First-principles data

1. CsKAu2S4 [P4/m]: HSE06 calculated energy band gap 2.00 eV
2. Y2Be2O5 [Pc]: r2SCAN calculated energy band gap 2.13 eV